DFT results

r2SCAN+D3(BJ) predicts that ordered NbS1.25Se0.75 (space group P3m1) has a lattice constant a of 3.376 Å and a lattice constant c of 24.90 Å.
r2SCAN predicts that Mg3ZnIn2 (space group Amm2) has a lattice constant a of 4.726 Å, a lattice constant b of 3.280 Å, a lattice constant c of 5.595 Å, a density of 4.695 g/cm³, a mean distance to the nearest neighbour of 2.993 Å and a mean distance from In to its 12 nearest neighbours of 3.150 Å.